First-principles data

Zn3SSe2(100) slab (I-4m2), 7.8 Å film by r2SCAN+D4 => electron affinity χ 3.57 eV
Hf2Mn3Ge4 (Fmmm) by MACE-MPA-0 (machine-learned potential) => Voigt–Reuss–Hill shear modulus 69.89 GPa, isotropic Young's modulus in the Voigt–Reuss–Hill (VRH) scheme 177.2 GPa, Poisson's ratio ν_H in the Hill approximation 0.267, isotropic aggregate V_P 4.763 km/s, shear sound speed (polycrystalline) 2.684 km/s, θ_D from elastic constants 356.9 K
K4MnBr6 (R-3c), neutral K vacancy (6-fold site), 44-atom cell by r²SCAN => total magnetic moment per cell 19 μ_B, max. atomic spin moment m_s 4.558 μ_B
La2Ag4AlCdIn2 (P4mm) by vdW-DF3-opt1 => V/N 23.2 Å3/atom
Ti4C2SbP(11-20) slab (P-6m2), 4.8 Å film by r²SCAN => work function φ 4.19 eV
anti-PbCl2-type Rb2Te(001) slab, 10.9 Å film by HSE => ionisation energy 3.59 eV [measured: Rb2Te (phase not stated): ionisation energy 3.7 eV (photoemission threshold)]
DyRuAsO(100) slab (P4/nmm), 4.0 Å film by PBEsol+SOC => work function φ 4.38 eV
TbNiSb2 (P4/nmm), (100) surface, 4.3 Å film by GGA-PBEsol => magnetization M 1.47 μB/atom
ordered In0.5Ga0.5As0.25Sb0.75 (P3m1) by r2SCAN+D3(BJ) => V/N 30.0 Å3/atom
ScTaRuIr (F-43m), neutral Sc vacancy (V_Sc), 32-atom cell, from the pure elements by GGA-PBEsol => defect formation energy 2.32 eV
IrCuAl2 (Cmme), Sn substituting for Al (12-fold site), 1 in 24 by r²SCAN => a-axis length 5.111 Å, lattice constant b 8.069 Å, unit-cell edge length c 5.226 Å, average distance from the dopant site to its 12 nearest neighbors 2.763 Å, ΔV/V (per-atom volumes) 1.375 %
Hf3Zr2CN4(110) slab (I4/mmm), 6.8 Å film by GGA-PBEsol => E_surf 1.68 J/m²
RbCrSe2 (R-3m) by GGA-PBEsol => hole effective mass m_h* harmonically averaged over directions 1.668 mₑ, Voigt–Reuss–Hill shear modulus 29.04 GPa, isotropic Young's modulus in the Voigt–Reuss–Hill (VRH) scheme 72.83 GPa, stiffness matrix element C11 93.87 GPa, stiffness matrix element C12 25.92 GPa, stiffness matrix element C13 29.64 GPa
TiRuO3(100) slab (P21/m), 10.4 Å film by PBEsol+U => ionisation energy 5.44 eV
CaSn2Te3 (P-3m1) by GGA-PBEsol => θ_D from elastic constants 222.7 K
Co5NiCu2 (Pmm2), neutral Co vacancy (V_Co) (next to 8 Co and 4 Cu), 32-atom cell by GGA-PBEsol => DOS near E_F (about ±0.4 eV) 1.099 states/eV per atom, spin polarization near the Fermi level -65.87 %, total magnetic moment per cell 32.92 μ_B, max. atomic spin moment m_s 1.677 μ_B